Q: What does DFT (LDA) give for a bilayer of WSiGeN4 (N-Ge-N-W-N-Si-N from the bottom) on WSiGeN4 (N-Si-N-W-N-Ge-N from the bottom) midway between AbBcBbA BaAcAaB and AbBcBbA CbBaBbC stacking (sites lettered from the bottom, anions in capitals) (remark: not checked against measurements)?
A: The relative stacking energy, referenced to AbBcBbA BaAcAaB is 31.41 meV per unit cell and the perpendicular distance between facing atomic planes of neighbouring layers is 2.988 Å.